[transition-state theory on r²SCAN+rVV10] α-cristobalite SiO2(101) surface with a single-silanol density of 4.9 nm⁻², reaction O-Mn(C5H5)* + H2O → O-Mn(OH)* + CpH (co-reactant's ligand exchange; following O-H* + MnCp2 → O-Mn(C5H5)* + CpH; the grafted Mn is bonded to one O and one OH of the surface), 1.63 nm² cell (remark: this method missed its lab check on barriers; a lower path may exist; the products lie above the transition state; the reference surface isn't in its lowest form; the reference surface relaxed to a lower form): log₁₀ of the first-order rate constant for reaction from the adsorbed state, in s⁻¹, at 300 °C = 8.5, log₁₀ of the first-order rate constant for reaction from the adsorbed state, in s⁻¹, at 400 °C = 9.1
[transition-state theory on r²SCAN+rVV10] otherwise clean Si0.5Ge0.5(001)-2×1, strained to the lattice of Si (−2.0%), reaction SnH3* → SnH2* + H* (decomposition of an adsorbed fragment; the group's H moves to a surface Si atom that is three or more bonds from its site, and its Sn atom bonds to a surface Si atom that is two bonds from its site) at the two atoms of one dimer (Si-SnH3 and Si-H), 2.36 nm² cell (remark: this method missed its lab check on barriers; a state with two lone dangling bonds may have a lower, spin-polarized form; one random arrangement of the alloy): log k (base 10, s⁻¹), 400 °C = 10.3, log k (base 10, s⁻¹), 600 °C = 10.8, log k (base 10, s⁻¹), 800 °C = 11.1, log k (base 10, s⁻¹), 1000 °C = 11.3